Calculated properties

Calculations on molybdenum substituted for tungsten at the (103)[010] symmetrical tilt grain boundary in C11b-structured WSi$_{2}$ (solute on the W site 2.0 Å away from the interface plane, boundary area of 1.00 nm² per solute atom) with r²SCAN (remark: not checked against measurements) yield an impurity segregation energy with respect to a substitutional lattice site in bulk WSi$_{2}$ (negative if bound) of -0.03 eV.